First-principles data

Within MS0, TiCu2Al (space group Fm-3m) (+0.8% biaxial strain in the (001) plane) is found to have an average DOS within approximately ±0.2 eV of the Fermi level of 0.396 states/eV per atom, a ⟨v$_{F}$⟩ of 5.347 10⁵ m/s, an energy relative to the unstrained structure of 0.264 meV atom⁻¹ and an average in-plane normal stress (+ tensile, − compressive) of 0.922 GPa.

Within SevenNet-l3i5+D3(BJ) (machine-learned potential), AgBiOSe (space group P4/nmm) (-3% biaxial strain in the (110) plane) (remark: without LO-TO splitting) is found to have a top zone-centre optical mode of 474 cm⁻¹.

Within DFT (r2SCAN), Ag3TiF7 (space group R3m) (remark: doubtful) is found to have a directionally averaged hole effective mass (harmonic mean) of 3.638 m₀.

Within PET-OMat-S+D3(BJ) (machine-learned potential), ordered Rb$_{0.5}$K$_{0.5}$SbS$_{2}$ (space group C2) (remark: without LO-TO splitting) is found to have a top zone-centre optical mode of 326 cm⁻¹.

Within DFT-LDA, GaAl$_{2}$PAs$_{2}$ (space group I$\bar{4}$m2) is found to have a theoretical band gap of 1.4 eV.

ScZrN (space group P3m1) was studied in DFT (r2SCAN), where its atomic volume equals 16 Å³ per atom.

ordered Cs$_{0.5}$Rb$_{0.5}$HCl$_{2}$ (space group I422) was studied in DFT (r2SCAN), where its volumetric mass density equals 2.641 g cm⁻³, its mean nearest-neighbour distance equals 2.043 angstrom, its a-axis length equals 7.243 angstrom, its lattice parameter c equals 8.682 angstrom and its average nearest-neighbor distance at the 8-coordinate Cs site equals 3.504 angstrom.

Within optPBE-vdW, Cd8S2Te3Se3 (space group P1) is found to have an electron effective mass of 0.06 m₀.